Simulation summary

K4NaCuSb2 (R-3m) by SevenNet-0 (machine-learned potential) (remark: doubtful: the cell and its end members may not have kept one structure) → mixing enthalpy with respect to R-3m K5CuSb2 and R-3m Na5CuSb2 31.13 meV atom⁻¹